We ran SevenNet-0 (machine-learned potential) on Mn5HgS4Se2 (space group P3m1) (remark: without LO-TO splitting) and found that its highest Γ-point phonon frequency is 276 cm-1. We ran r²SCAN on LaAl$_{4}$ScO$_{9}$ (space group Cm) (remark: doubtful) and found that its effective mass of electrons is 0.95 m_e. We ran LDA on Ag$_{9}$Cu (space group P4/m) and found that its electronic DOS in a window of about ±0.2 eV centered on the Fermi energy is 0.270 states/eV per atom. We ran PET-MAD-S 1.6 (machine-learned potential) on Tl2CdZnF6 (space group Fm-3m) and found that its bulk elastic modulus is 77 GPa.